DFT results

PET-MAD-S 1.6+D3(BJ) (machine-learned potential) predicts that a (010)-oriented surface of RbAgH2Br4 in I222, no. 23 (film thickness 12.1 Å) has a surface energy γ of 0.15 J m-2.
r2SCAN gives niobium-site vanadium in Nb3S4 in P63/m, no. 176 (1 out of 12) a substitutional energy of 0.47 eV.
r2SCAN+SOC predicts that Mg2In7 in P-31m, no. 162 (remark: doubtful: the k-mesh, or the interpolation on it, may be too coarse) has a DOS within ~0.2 eV of E_F of 0.263 states/eV per atom.
HSE06 predicts that a neutral missing vanadium atom (Va_V) in VCu5Al2 in Pmmm, no. 47 (32-atom supercell, referenced to the pure elements) (remark: doubtful: it includes the strain energy of another functional's geometry) has a formation energy E_f of 1.16 eV.
r2SCAN gives Pt2Ag in P21/m a DOS within ~0.4 eV of E_F of 0.933 states/eV per atom.
PBEsol predicts that the (11-20) surface of YAuSi in P-6m2 (6.4 Å film) has a surface energy γ of 1.61 J m-2.
HSE06 gives sulfur-site phosphorus (P_S) (site 3 of 3) in Y3NiAlS7 in P63, no. 173 (1 out of 14) a calculated highest occupied to lowest unoccupied eigenvalue gap of 1.298 eV, a net spin magnetic moment per cell of 3 Bohr magnetons and a maximum spin magnetic moment on a single atom of 1.380 Bohr magnetons.
LDA predicts that a (100)-oriented surface of Ta8Pd in I4/mmm, no. 139 (film thickness 9.6 Å) has an electron work function of 3.50 eV.
r2SCAN predicts that a (001)-oriented surface of CoSn4 in I41/acd, no. 142 (film thickness 11.5 Å) has a mean nearest-neighbour (NN) spacing of 2.643 Å, a distance between the top and bottom atomic planes of the slab of 8.900 Å and a closest atom–atom distance of 2.581 Å.
PBEsol gives Ag substituting for Mo in scheelite-type BaMoO4 in I41/a (1 in 4) a substitutional energy of 13.51 eV.
rVV10 gives CaZrP in P4/nmm (remark: doubtful: it includes the strain energy of another functional's geometry) an enthalpy of formation of -0.92 eV atom⁻¹.
PBEsol gives a (110)-oriented surface of CrAl4 in I4/m, no. 87 (film thickness 9.1 Å) a DOS within ~0.2 eV of E_F of 0.614 states/eV per atom, a spin polarization P close to the Fermi level of 5.20 % and a maximum spin magnetic moment on a single atom of 0.652 Bohr magnetons.
optB88-vdW gives SrMgGe3 in Cmcm, no. 63 a DOS within ~0.2 eV of E_F of 0.320 states/eV per atom.
r2SCAN+SOC gives a (100)-oriented surface of CaLa2Pt2 in P4/mbm, no. 127 (film thickness 7.9 Å) a DOS within ~0.2 eV of E_F of 0.853 states/eV per atom.
SevenNet-l3i5 (machine-learned potential) gives a (110)-oriented surface of IrNiO4 in I41md, no. 109 (film thickness 6.6 Å) a surface energy γ of 0.90 J m-2.
BEEF-vdW gives a neutral missing carbon atom (v_C) (site 1 of 3) in TaNb4C5 in R-3m, no. 166 (40-atom supercell, referenced to the pure elements) (remark: doubtful: it includes the strain energy of another functional's geometry) a formation energy E_f of 0.30 eV.
HSE06 gives a (11-20)-oriented surface of InSnBr3 in R3c, no. 161 (film thickness 15.9 Å) an E_vac − E_VBM of 5.91 eV.
LDA predicts that a neutral native zirconium interstitial (Zr_i) in Mg2Zr2Ti in I4/mmm, no. 139 (65 atoms/cell) has a DOS within ~0.4 eV of E_F of 0.841 states/eV per atom.
EAM (force field) predicts that a (100)-oriented surface of Zr8Au in I4/mmm, no. 139 (film thickness 9.6 Å) has a surface energy γ of 1.48 J m-2.
MACE-MPA-0 (machine-learned potential) gives Cd2Zn2S3Te in P3m1, no. 156 an average volume per atom of 25.6 A^3/atom.
PBEsol gives Hf4GeSi in P4/mcc, no. 124 a modulus of rigidity (Hill average) of 101.2 GPa, a Hill Young's modulus E_H of 246.4 GPa, a c11 of 259.2 GPa, a c12 of 93.04 GPa, a c13 of 80.55 GPa and a c33 of 281.3 GPa.
rVV10 gives a (100)-oriented surface of YbGa2Al2 in I4/mmm, no. 139 (film thickness 4.1 Å) (remark: doubtful) a DOS within ~0.2 eV of E_F of 0.501 states/eV per atom.
PBEsol gives Hg substituting for Zn in SrPt2ZnIn in I-4m2 (1 in 5) a DOS within ~0.4 eV of E_F of 0.433 states/eV per atom.
r2SCAN predicts that indium-site cadmium (Cd_In) in InCuFe2Se4 in I-42m, no. 121 (1 out of 4) has a lattice parameter a of 5.670 Å, a lattice parameter c of 11.64 Å, a mean dopant–neighbour distance over the 4 closest atoms of 2.630 Å and a per-atom volume change ΔV/V_0 of -0.382 %.
r2SCAN gives TaV2Ir3Rh3Co3 in P-1, no. 2 a polycrystalline transverse sound velocity of 3.518 km s⁻¹ and a Debye temperature from elastic constants of 494.1 K.
LDA predicts that BaPdS2 in Cmcm, no. 63 has a calculated band gap E_g of 0.36 eV.
PBEsol predicts that W substituting for In in In2Si2O7 in C2/m (1 in 6) has a calculated widest band gap in the vicinity of the Fermi level of 2.761 eV and a calculated highest occupied to lowest unoccupied eigenvalue gap of 0.000 eV.
r2SCAN gives Yb3Pd4 in R-3, no. 148 (remark: doubtful) a DOS within ~0.4 eV of E_F of 6.902 states/eV per atom.
r2SCAN gives Nb2CoSi2 in C2/m, no. 12 a DOS within ~0.2 eV of E_F of 0.493 states/eV per atom.
HSE06 gives a (010)-oriented surface of Mg6SSe5 in C2/m, no. 12 (film thickness 5.7 Å) a calculated band gap E_g of 1.03 eV.
r2SCAN+rVV10 gives a (001)-oriented surface of Nb2Ni7 in C2/m, no. 12 (film thickness 17.6 Å) a DOS within ~0.2 eV of E_F of 0.824 states/eV per atom.
r2SCAN+rVV10 gives Lu substituting for La in LaTi2Rh2 in I4/mmm (1 in 5) a substitutional energy of 0.02 eV.